{"formula": "cubic TiIr₃ (110) on a tetragonal ScVO₄ (101) substrate", "xc": "r2SCAN+rVV10 with HSE06 band edges", "remark": "this method failed a lab check: a barrier's change between two metals on one substrate", "electron barrier [eV]": 0.38, "hole barrier [eV]": 3.76}